Simulation summary

When SrP2(001) surface in P21/c (d_slab = 5.9 Å) is calculated with vdW-DF3-opt2 (remark: doubtful: it includes the strain energy of another functional's geometry), the surface formation energy is 0.68 J m-2. When monoclinic zirconium oxide(110) surface in P21/c (d_slab = 10.9 Å) is calculated with r2SCAN+D3(BJ)-ATM, the surface formation energy is 1.63 J m-2. When ZrO2 (monoclinic, P21/c) is measured, the mean surface energy is 3.4 J/m² (surface enthalpy, anhydrous surface, averaged over facets, calorimetry on nanoparticles).